formula & space group & functional & remark & energy of mixing from MgV2O6 and MgV2S6 in the C2/m structure [meV/atom] \\
\hline
MgV2S5O & Cm & SCAN & doubtful: it includes the strain energy of another functional's geometry & 37.53 \\